Simulation summary

ordered TiBr1.5Cl0.5I (Pm, #6) (shear strain of +1.5% between the [001] and [010] directions) was studied in HSE06+D3, where its mean distance to the nearest neighbour equals 2.539 Å, its shortest distance from I to its first shell of neighbours equals 2.715 Å and its longest distance from I to its first shell of neighbours equals 2.827 Å. Within revTPSS, ordered Mg0.25Cd0.75HfN2 (C2, #5) is found to have a mean electron effective mass of 0.45 electron masses. Within MACE-MPA-0 (machine-learned potential), CaGe3Te4 (Pm) is found to have a volume of 29.2 Å³ per atom. Within DFT (LDA), In3Sn5 (Pmmm, #47) is found to have a volume of 25.7 Å³ per atom.